- monolayer SiS in the SnS structure, geometry optimization started from a polar phase: DFT (PBEsol) (remark: not checked against measurements; the polarization's branch is taken from another method; another form is lower than the polar one) in-plane 2D polarization 632 pC/m, cation effective charge over the full polar displacement 4.2 e
- SnSiSeTe monolayer of the SnS structure type whose top side carries Si and Se and whose bottom side carries Sn and Te, geometry optimization started from a polar phase: r2SCAN+rVV10 (remark: not checked against measurements; the polarization's branch is taken from another method; another form is lower than the polar one) in-plane 2D polarization 481 pC/m, cation effective charge over the full polar displacement 4.4 e